| Formula | Symmetry | System | Theory | Result |
|---|---|---|---|---|
| monoclinic Ru7 Sb8 Sr4 | C2/m | (001) surface plane, slab: large | RPBE | ΔE_H (RPBE) -0.06 eV; E<sub>ads</sub> of CH<sub>3</sub> (RPBE) 0.76 eV; energy of adsorption of H minus that of CH<sub>3</sub> using the Hammer–Hansen–Nørskov revised PBE (RPBE) functional -0.81 eV |
| monoclinic In4 Ni3 | C2/m | (40-1) surface plane, slab: large | RPBE | ΔE_H (RPBE) 0.03 eV |